DFT results

When NdNiGe3 (Cmmm) is calculated with r2SCAN+rVV10, the ρ is 7.57 g/cm^3, the energy relative to competing phases is -3 meV per atom and the density of states at the Fermi energy is 0.26 per eV per atom.
We ran r²SCAN on EuNi2Ga3 (Cmcm) and found that its ρ is 8.06 g/cm^3, its energy relative to competing phases is -46 meV per atom, its atomisation energy per atom is 3.89 eV/atom and its density of states at the Fermi energy is 0.59 per eV per atom.
When Li2SiO3 (Cmc2_1) is calculated with r2SCAN+rVV10, the ρ is 2.58 g/cm^3, the energy relative to competing phases is -45 meV per atom and the atomisation energy per atom is 5.53 eV/atom. In the lab, it shows a density of 2.52 g/cm³ (298 K).
When Cu2SiS3 (Cmc2_1) is calculated with r²SCAN, the ρ is 3.99 g/cm^3, the energy relative to competing phases is 8 meV per atom and the atomisation energy per atom is 4.10 eV/atom. Experiment gives Cu2SiS3 (Cmc21) a density of 3.81 g/cm³ (high-temperature form).